Computed values

| formula | symmetry | case | theory | remark | electron affinity (EA) [eV] |
|---|---|---|---|---|---|
| Na2Li2CaBi2 | R-3m | (11-20) surface, 12.3 Å film | MS0 | - | 3.13 |
| ordered In0.75Ga0.25Se0.75S0.25 | - | neutral S antisite on the In site (next to 1 Ga and 3 Se) in a sheet, 32-atom simulation cell | PBEsol | doubtful | 5.66 |
| ordered Hf0.5Ti0.5PtSe4 | C2 | sheet, number of layers: 1 | TASK | doubtful: the result may have an error that comes from the set-up or the analysis | 4.54 |
| SrMn2F6 | P-31m | (10-11) surface, 7.0 Å film | HSE06 | - | 1.92 |
| (100) CsLiCdTe2 surface | I-4m2 | 9.2 Å thick film | N12-SX | - | 2.52 |
| ScGeTaO6 | P42nm | (100) surface, 7.0 Å film | r2SCAN+D3(BJ) | - | 4.63 |
| Ga2V2O7 | C2/m | (110) surface, 14.6 Å film | r2SCAN+rVV10 | - | 4.62 |
| ordered W0.5Mo0.5S0.5Se1.5 | P2/m | sheet, number of layers: 1 | r2SCAN+rVV10 | doubtful | 3.72 |
| (11-20) ordered InP0.75As0.25 surface | R3m | 10.5 Å thick film | HSE12 | - | 3.79 |
| Pb3SnS4 | R-3m | (10-10) surface, 6.0 Å film | LDA | - | 4.50 |
| (11-20) LiLuSTe surface | P3m1 | 6.1 Å thick film | AM05 | - | 2.99 |
| (11-20) ordered AlP0.25As0.25Sb0.5 surface | P3m1 | 10.3 Å thick film | r²SCAN | - | 3.81 |